2H-CuYO₂ [P6₃/mmc, No. 194] (uniaxial strain ε = +1.6% along [0001]) was studied in DFT (r2SCAN), where its average lateral strain equals -0.557 %. Zn₃Cd₃SeTe₅ [P3m1, No. 156] (uniaxial strain ε = +3% along [0001]) was studied in hybrid DFT (HSE06), where its average lateral strain equals -0.794 %. Within DFT (r2SCAN), infinite-layer CuSrO₂ [P4/mmm, No. 123] (uniaxial strain ε = +1.2% along [110]) is found to have an average lateral strain of -0.275 %. AuCuLu₁₀ [I4/mmm, No. 139] (uniaxial strain ε = -1.2% along [001]) was studied in DFT (r2SCAN), where its average lateral strain equals 0.337 %. W₄La₂SiGe₃C₂ [I4mm, No. 107] (uniaxial strain ε = +1.6% along [110]) was studied in DFT (r2SCAN), where its average lateral strain equals -0.300 %. Ti₂VSiC₄ [P3m1, No. 156] (uniaxial strain ε = -1.5% along [112̄0]) was studied in DFT (r2SCAN), where its average lateral strain equals 0.424 %. Within DFT (r2SCAN), rocksaline MoMgN₂ (uniaxial strain ε = +1% along [0001]) is found to have an average lateral strain of -0.113 %. SiAsS [P1̄, No. 2] (uniaxial strain ε = +1.2% along [100]) was studied in HSE06+D3, where its average lateral strain equals -0.226 %. Within DFT (r2SCAN), InCdPSe [R3m, No. 160] (uniaxial strain ε = -3% along [0001]) is found to have an average lateral strain of 0.841 %. Within DFT (r2SCAN), SnCdPb₂Te₄ [R3m, No. 160] (uniaxial strain ε = -1% along [0001]) is found to have an average lateral strain of 0.335 %. Within DFT (r2SCAN), HgMgGe₂As₄ [I4̄, No. 82] (uniaxial strain ε = -2.4% along [001]) is found to have an average lateral strain of 0.858 %. Al₂In₂SbAs₃ [P4̄m2, No. 115] (uniaxial strain ε = +1.5% along [001]) was studied in hybrid DFT (HSE06), where its average lateral strain equals -0.483 %.